DFT results

Nb5C4 (space group I4/m) by r2SCAN -> density 7.66 g/cm³, cohesive energy 7.62 eV/atom, states at Fermi level 0.365 per eV per atom
Au2V2O7 (space group C2/c) by r2SCAN+U -> density 5.68 g/cm³, energy above competing phases 105 meV/atom
rock-salt PbSe (space group No. 225), non-spin-polarized by rev-vdW-DF2 -> density 8.08 g/cm³ [expt.: PbSe (Fm-3m): density 8.3 g/cm³]
K₂LiGaF₆ (space group No. 225) by r2SCAN -> density 3.59 g/cm³, energy above competing phases -33 meV/atom, cohesive energy 4.26 eV/atom